Formula	Case	Method	Remark	Result
dried amorphous SiO2, with strained, exposed Si and 1.4 free OH per nm²	I atom (in HfI4; bonded to Hf; one of 3 alike) of reacted HfI4 (inserted into a surface Si-O bond), coverage 0.69 per nm²	r2SCAN+rVV10	one small patch, and a learned potential made the glass; the surface is metastable, as it has a lower form; other products may be lower	I-Hf bond distance 2.71 Å; height relative to the topmost heavy atom of the surface before adsorption 2.4 Å
non-crystalline HfO2 carrying 6.7 OH per nm² of surface	I atom (bonded to Hf of the surface; accepting an H bond from O) of reacted HI (split into I (on Hf) and H (on O)), areal coverage of 0.84 per square nanometer	r2SCAN+rVV10	one small patch, and a learned potential made the glass; other products may be lower	d(I–Hf_surf) 3.10 Å; d(H···A) of the H-bond accepted from O 2.88 Å; height relative to the topmost heavy atom of the surface before adsorption -0.9 Å
p(2×2)-O/Ir(111) (0.25 ML, fcc hollow)	I atom (in HfI3; bonded to Hf) of reacted HfI4 (split into HfI3 (on Ir and O) and I (on Ir)), areal coverage of 0.98 per square nanometer	r2SCAN+rVV10	other products may be lower	I-Hf bond distance 2.75 Å; height relative to the topmost heavy atom of the surface before adsorption 4.1 Å